Simulation summary

compound, symmetry, functional, ε(0), experiment
B4C, Cm, HSEsol, 7.7, "B4C (rhombohedral, R-3m): static permittivity 10"
cubic perovskite barium stannate, -, RPBE, 27.3, "static permittivity 20 (perovskite, ceramic, 293 K, at 1 MHz)"